When an O atom (bonded to 1 Si at 1.64 Å, 1 Zr at 2.18 Å and 1 Hf at 2.35 Å; 3.9 Å from the defect's centre; 0.3 Å into the orthorhombic Hf0.5Zr0.5O2 from the interface) at an O vacancy with added 2 H (charge -2; 0.1 Å into the amorphous SiO2 from the interface) in a stack of o-Hf0.5Zr0.5O2(100) on a-SiO2 is calculated with hybrid DFT (HSE06) (remark: one small model of the interface; the alloy is an ordered stand-in), the IAO partial charge on O in the ground state is -0.89 e.
When an O atom (bonded to 2 Si at 1.61 to 1.65 Å with an angle of 153°; 3.2 Å from the defect's centre; 0.4 Å into the amorphous SiO2 from the interface) at interstitial O (charge 0; 0.3 Å into the Si from the interface) in a stack of (110)Si/SiO2 structure is calculated with hybrid DFT (HSE06) (remark: one small model of the interface), the IAO partial charge on O in the ground state is -0.91 e.